Simulation summary

| Compound | Symmetry | System | observed | Method | Remark | Static dielectric constant |
|---|---|---|---|---|---|---|
| CaTl2I4 | C2/m | at 3 GPa | - | GGA-PBEsol | - | 15.8 |
| YOBr | P4/nmm | - | - | r²SCAN | - | 12.6 |
| monoclinic CsK₂Na₂H₅ | C2/m | - | - | GGA-PBEsol | - | 11.2 |
| triclinic Cd₂Al₂SiGeN₆ | P1 | - | - | GGA-PBEsol | - | 10.8 |
| triclinic Na₂La₄Ta₂S₁₁O | P1 | - | - | r²SCAN | - | 26.5 |
| monoclinic AgAuPbO₂ | C2/c | - | - | r²SCAN | - | 13.6 |
| triclinic Ir₄BiSb₃P₄ | P1 | - | - | GGA-PBEsol | doubtful | 30.3 |
| trigonal ordered NaSe₀.₇₅S₀.₂₅ | P3m1 | - | - | GGA-PBEsol | doubtful | 9.5 |
| rhombohedral KNbO₃ | - | -0.75% strain applied along the [11̄00] axis | unstrained KNbO3 (Amm2): static permittivity = 700 (293 K, approximate value) | r²SCAN | - | 123.9 |
| InCdBiBr5Cl | P1 | - | - | GGA-PBEsol | - | 15.2 |
| orthorhombic SnGeSi₂O₈ | Immm | - | - | GGA-PBEsol | - | 14.6 |
| tetragonal AlP | P4₂/mnm | - | AlP (zincblende, F-43m): static permittivity = 9.9 | GGA-PBEsol | - | 10.4 |
| monoclinic InVO₄ | C2/m | - | - | GGA-PBEsol | - | 10.1 |
| Li3Ba2SrP3 | R32 | - | - | GGA-PBEsol | doubtful | 24.8 |
| tetragonal Al₅P₂AsN₂ | I4̄m2 | external pressure of 1.5 GPa | - | r²SCAN | - | 11.2 |
| BiGaO3 | Pcca | -1.2% uniaxial strain along [001] | - | r2SCAN+D4 | - | 24.3 |
| orthorhombic SiO₂ | Ibam | ε_biax = -3.6% in the (010) plane | unstrained SiO2 (amorphous, vitreous silica): static permittivity = 3.8 (293 K) | GGA-PBEsol | - | 4.7 |
| monoclinic Mg₂Zn₂S₃Se | Pm | -1.6% strain applied along the [010] axis | - | GGA-PBEsol | - | 8.0 |
| rhombohedral Mg₂LaTaO₆ | R3̄ | - | - | GGA-PBEsol | - | 39.4 |
| monoclinic Cs₂RbTlPd₂S₄ | Cm | under +1.12% shear between [001] and [010] | - | r²SCAN | - | 12.8 |
| cubic CuBC₄N₄ | P4̄3m | - | - | N12 | - | 3.1 |
| hexagonal Ba₂SrBr₆ | P6̄2m | - | - | r²SCAN | - | 10.3 |
| monoclinic ScInAl₂N₄ | C2/m | - | - | GGA-PBEsol | - | 31.3 |
| tetragonal CaZnAsF | P4/nmm | - | - | GGA-PBEsol | doubtful | 20.0 |
| Mg2CdZnSe4 | Cm | -1.6% biaxial strain in the (001) plane | - | GGA-PBEsol | - | 8.7 |
| ZnGaPO | Pca21 | - | - | r²SCAN | - | 12.2 |
| tetragonal NaAgZnSnS₄ | I4̄ | - | - | GGA-PBEsol | doubtful | 9.2 |
| rhombohedral MgCdZn₃Se₅ | R3m | - | - | GGA-PBEsol | doubtful | 9.9 |
| tetragonal BeMgCd₂Te₄ | P4̄2m | ε_biax = -1.6% in the (001) plane | - | GGA-PBEsol | - | 10.1 |
| cubic Ba₂ZrTiO₆ | Fm3̄m | - | - | r2SCAN+D3(BJ)-ATM | - | 105.1 |
| AlPS3Se | P1 | - | - | r²SCAN | - | 7.2 |
| Rb2Cu2SSe | Amm2 | - | - | GGA-PBEsol | - | 8.1 |